First-principles data

BaFe2Al9 (P6/mmm, #191), neutral O interstitial, 24-atom host supercell
functional: r2SCAN meta-GGA
mean density of states in a window of roughly ±0.4 eV centred on E_F: 0.426 states/eV per atom

Al2S3 (aluminum sulfide) (Cc, #9), neutral Al vacancy (site 2 of 2), 30-atom supercell, S-rich conditions
functional: DFT (PBEsol)
remark: doubtful: it includes the strain energy of another functional's geometry
formation energy: 2.3 eV

ordered Sn0.5Ge0.5Bi2Te4 (C2/m, #12)
functional: DFT-LDA
electron effective mass m*: 0.11 m0

WSe2, sheet
functional: DFT (PBE)
mean in-plane stiffness (2D Young's modulus): 116.0 N/m